Simulation summary

Crystal	Space group	Case	Method	Conduction band minimum below the vacuum level [eV]	observed
orthorhombic Sb2Se3	Pnma	sheet, 1 layer	TPSS	4.37	Sb2Se3 (Pnma): electron affinity = 4.15 eV